Computed values

When Ba substituting for K in KAuCdSe2 (P-1) (1 in 6) is calculated with mBEEF, the calculated max. energy gap near E_F is 1.687 eV and the calculated energy gap between occupied and unoccupied states is 0.000 eV.

When a Cd-on-Mg substitution (Cd(Mg)) in magnesium metasilicate post-perovskite (Cmcm) (1 of 6 replaced) is calculated with revPBE0, the calculated max. energy gap near E_F is 7.064 eV and the calculated energy gap between occupied and unoccupied states is 7.064 eV. Measurements on undoped MgSiO3 (enstatite, Pbca) find a band gap of 8.8 eV (300 K, normal-incidence specular reflectance).